First-principles data

r²SCAN run on gallium zinc oxide (amorphous, 1 Ga per 5 Zn), Zn atom (bonded to 5 O; 3.84 Å from the defect) at interstitial H (charge -1; as H on metal; nearest metals Zn at 1.6 Å, Zn at 1.8 Å, Zn at 1.9 Å, Zn at 3.3 Å and Zn at 3.4 Å) (remark: such values missed their lab check; a learned potential made the glass; usually not the lowest form at this charge) finished: zinc-67 quadrupolar coupling C_Q = -16.3 MHz, asymmetry parameter η of the electric field gradient tensor = 0.81
r²SCAN run on indium zinc oxide (amorphous, 1 In per 2 Zn), Zn atom (neighbours O at 1.95, 1.99 and 2.18 Å; H at 1.55 Å; nearest metal Zn at 2.73 Å; 1.55 Å from the defect) at interstitial H (charge -1; as H on metal; nearest metals Zn at 1.5 Å, In at 2.2 Å, Zn at 2.5 Å, In at 2.6 Å and Zn at 2.8 Å) (remark: such values missed their lab check; a learned potential made the glass; usually not the lowest form at this charge; includes a lasting rearrangement of the glass) finished: zinc-67 quadrupolar coupling C_Q = 28.4 MHz, asymmetry parameter η of the electric field gradient tensor = 0.63
LAK on r2SCAN geometries run on amorphous In-Zn oxide (In:Zn = 1:3), Zn atom (bonded to 4 O; 3.80 Å from the defect) at an O vacancy (charge 0; the missing O was bonded to 1 In and 3 Zn; nearest metals Zn at 1.7 Å, In at 1.9 Å, Zn at 2.1 Å, Zn at 2.4 Å and Zn at 3.2 Å) (remark: such values missed their lab check; a learned potential made the glass; it may ionize in a larger cell; the sign means little, as η is near 1) finished: zinc-67 quadrupolar coupling C_Q = 14.4 MHz
r2SCAN with semicore states run on a-InGaZnO (In:Ga:Zn = 1:3:2), Zn atom (bonded to 4 O at 1.89 to 2.14 Å), defect-free quenched configuration #4 (remark: such values missed their lab check; a learned potential made the glass) finished: zinc-67 quadrupolar coupling C_Q = -32.8 MHz
r²SCAN run on amorphous InGaZnO4, Zn atom (bonded to 4 O; 3.85 Å from the defect) at an O vacancy holding one H (charge -1; as H on metal; the missing O was bonded to 3 In and 1 Zn; nearest metals In at 2.1 Å, Zn at 2.3 Å, In at 2.5 Å, In at 2.8 Å and Ga at 3.0 Å) (remark: such values missed their lab check; a learned potential made the glass; it may ionize in a larger cell; metals trap two of the electrons, and in HSE06 such forms are almost never as stable as charge +1; includes a lasting rearrangement of the glass) finished: zinc-67 quadrupolar coupling C_Q = -25.3 MHz, asymmetry parameter η of the electric field gradient tensor = 0.66
r2SCAN with semicore states run on amorphous In-Ga-Zn oxide (In:Ga:Zn = 5:1:6), Zn atom (bonded to 4 O at 1.97 to 2.05 Å) (the higher in coupling of 2 such), defect-free, quenched sample 1 (remark: such values missed their lab check; a learned potential made the glass) finished: zinc-67 quadrupolar coupling C_Q = 13.2 MHz
LAK on r2SCAN geometries run on amorphous In-Ga-Zn oxide (In:Ga:Zn = 2:1:2), Zn atom (bonded to 4 O; 2.86 Å from the defect) at interstitial H (charge -1; as a hydroxyl; nearest metals Zn at 2.6 Å, In at 2.7 Å, In at 2.7 Å, Zn at 2.9 Å and In at 2.9 Å) (remark: such values missed their lab check; a learned potential made the glass; it may ionize in a larger cell; metals trap two of the electrons, and in HSE06 such forms are almost never as stable as charge +1) finished: zinc-67 quadrupolar coupling C_Q = -23.1 MHz
r²SCAN run on indium zinc oxide (amorphous, 1 In per 5 Zn), Zn atom (bonded to 4 O at 1.91 to 2.03 Å), defect-free quenched configuration #2 (remark: such values missed their lab check; a learned potential made the glass; the sign means little, as η is near 1) finished: zinc-67 quadrupolar coupling C_Q = 18.3 MHz, asymmetry parameter η of the electric field gradient tensor = 0.92
HSE06 on r2SCAN geometries run on amorphous In-Ga-Zn oxide (In:Ga:Zn = 2:1:1), Zn atom (bonded to 4 O; to 5 O without the defect; 2.02 Å from the defect) at an O vacancy (charge 0; the missing O was bonded to 1 In, 1 Ga and 1 Zn; nearest metals Ga at 1.4 Å, In at 1.8 Å, Zn at 2.0 Å, In at 3.6 Å and In at 3.8 Å) (remark: such values missed their lab check; a learned potential made the glass; the sign means little, as η is near 1) finished: zinc-67 quadrupolar coupling C_Q = -17.5 MHz
HSE06 on r2SCAN geometries run on amorphous Ga-Zn oxide (Ga:Zn = 1:2), Zn atom (bonded to 4 O; 3.54 Å from the defect) at an O vacancy (charge 0; the missing O was bonded to 2 Ga and 1 Zn; nearest metals Ga at 1.6 Å, Ga at 1.6 Å, Zn at 2.9 Å, Zn at 3.4 Å and Zn at 3.4 Å) (remark: such values missed their lab check; a learned potential made the glass; includes a lasting rearrangement of the glass) finished: zinc-67 quadrupolar coupling C_Q = 36.5 MHz
r²SCAN run on a-InGaZnO (In:Ga:Zn = 4:2:3), Zn atom (bonded to 4 O; 3.11 Å from the defect) at an O vacancy (charge +2; the missing O was bonded to 1 In, 2 Ga and 1 Zn; nearest metals In at 2.2 Å, Ga at 2.2 Å, Ga at 2.4 Å, Zn at 3.1 Å and Ga at 3.2 Å) (remark: such values missed their lab check; a learned potential made the glass; the structure isn't a minimum in HSE06) finished: zinc-67 quadrupolar coupling C_Q = 23.3 MHz, asymmetry parameter η of the electric field gradient tensor = 0.85
LAK on r2SCAN geometries run on amorphous In-Ga-Zn oxide (In:Ga:Zn = 5:1:3), Zn atom (with a share of the trapped electrons; neighbours O at 1.93, 2.13 and 2.35 Å; nearest metal In at 2.79 Å; 1.62 Å from the defect) at an O vacancy (charge 0; the missing O was bonded to 3 In and 1 Zn; nearest metals Zn at 1.6 Å, In at 2.0 Å, In at 2.2 Å, In at 2.4 Å and In at 3.6 Å) (remark: such values missed their lab check; a learned potential made the glass; it may ionize in a larger cell; the sign means little, as η is near 1) finished: zinc-67 quadrupolar coupling C_Q = -28.8 MHz, asymmetry parameter η of the electric field gradient tensor = 0.93
r2SCAN with semicore states run on a-InGaZnO (In:Ga:Zn = 1:1:4), Zn atom (bonded to 4 O at 1.90 to 2.08 Å), defect-free quenched configuration #3 (remark: such values missed their lab check; a learned potential made the glass) finished: zinc-67 quadrupolar coupling C_Q = 21.6 MHz
LAK on r2SCAN geometries run on a-InGaZnO (In:Ga:Zn = 1:3:6), Zn atom (bonded to 3 O; 2.64 Å from the defect) at interstitial H (charge +1; as a hydroxyl; nearest metals Zn at 2.4 Å, Ga at 2.5 Å, Zn at 2.6 Å, Zn at 2.8 Å and Zn at 2.9 Å) (remark: such values missed their lab check; a learned potential made the glass) finished: zinc-67 quadrupolar coupling C_Q = 58.4 MHz
HSE06 on r2SCAN geometries run on a-InGaZnO (In:Ga:Zn = 1:2:1), Zn atom (bonded to 3 O and 1 H; to 4 O without the defect; 1.71 Å from the defect) at an O vacancy holding one H (charge -1; as H on metal; the missing O was bonded to 1 Ga and 3 Zn; nearest metals Zn at 1.7 Å, Zn at 1.8 Å, Zn at 2.3 Å, Ga at 2.8 Å and In at 3.5 Å) (remark: such values missed their lab check; a learned potential made the glass; metals trap two of the electrons, and in HSE06 such forms are almost never as stable as charge +1) finished: zinc-67 quadrupolar coupling C_Q = 22.1 MHz
r²SCAN run on amorphous In-Zn oxide (In:Zn = 1:1), Zn atom (bonded to 4 O at 1.93 to 2.06 Å), defect-free, quenched sample 2 (remark: such values missed their lab check; a learned potential made the glass) finished: zinc-67 quadrupolar coupling C_Q = 15.8 MHz, asymmetry parameter η of the electric field gradient tensor = 0.70
LAK on r2SCAN geometries run on a-InGaZnO (In:Ga:Zn = 3:1:2), Zn atom (bonded to 4 O at 1.94 to 2.04 Å), defect-free quenched configuration #4 (remark: such values missed their lab check; a learned potential made the glass) finished: zinc-67 quadrupolar coupling C_Q = 15.0 MHz
HSE06 on r2SCAN geometries run on amorphous In-Zn oxide (In:Zn = 5:1), Zn atom (bonded to 4 O; to 5 O without the defect; 2.49 Å from the defect) at an O vacancy holding one H (charge +1; as H on metal; the missing O was bonded to 3 In and 1 Zn; nearest metals In at 2.0 Å, Zn at 2.5 Å, In at 2.6 Å, In at 2.8 Å and In at 3.0 Å) (remark: such values missed their lab check; a learned potential made the glass) finished: zinc-67 quadrupolar coupling C_Q = 36.3 MHz
LAK on r2SCAN geometries run on a-InGaZnO (In:Ga:Zn = 1:4:1), Zn atom (bonded to 4 O; 3.45 Å from the defect) at interstitial H (charge +1; as a hydroxyl; nearest metals In at 2.4 Å, Ga at 2.5 Å, Ga at 2.6 Å, Ga at 2.8 Å and Ga at 3.0 Å) (remark: such values missed their lab check; a learned potential made the glass) finished: zinc-67 quadrupolar coupling C_Q = 12.3 MHz
HSE06 on r2SCAN geometries run on gallium zinc oxide (amorphous, 1 Ga per 1 Zn), Zn atom (bonded to 4 O; 3.65 Å from the defect) at an O vacancy holding one H (charge +1; as H on metal; the missing O was bonded to 2 Ga and 2 Zn; nearest metals Zn at 1.8 Å, Zn at 2.0 Å, Ga at 2.5 Å, Zn at 3.0 Å and Ga at 3.0 Å) (remark: such values missed their lab check; a learned potential made the glass) finished: zinc-67 quadrupolar coupling C_Q = -21.4 MHz
HSE06 on r2SCAN geometries run on a-InGaZnO (In:Ga:Zn = 2:2:1), Zn atom (bonded to 4 O; 2.60 Å from the defect) at interstitial H (charge +1; as a hydroxyl; nearest metals Ga at 2.5 Å, Zn at 2.6 Å, In at 2.8 Å, In at 2.8 Å and In at 3.0 Å) (remark: such values missed their lab check; a learned potential made the glass) finished: zinc-67 quadrupolar coupling C_Q = -20.2 MHz
HSE06 on r2SCAN geometries run on amorphous In-Ga-Zn oxide (In:Ga:Zn = 2:3:1), Zn atom (bonded to 4 O at 1.97 to 2.05 Å), defect-free, quenched sample 2 (remark: such values missed their lab check; a learned potential made the glass) finished: zinc-67 quadrupolar coupling C_Q = -8.7 MHz